Calculated properties

WGaSr2O6 [P21/c] by r2SCAN+U → mean Bader charge (Sr) 1.63 e, mean Bader charge (Ga) 2.05 e, mean Bader charge (W) 2.83 e, mean Bader charge (O) -1.36 e